DFT results

| formula | space group | theory | result |
|---|---|---|---|
| BaScAgSe3 | #63 | GGA-PBEsol | polycrystalline transverse sound velocity 2.182 km s⁻¹; θ_D from elastic constants 249.3 K |
| RhAl4 | #166 | HSE | lowest optical phonon frequency at Γ (imaginary shown as negative) 95.76 cm-1 |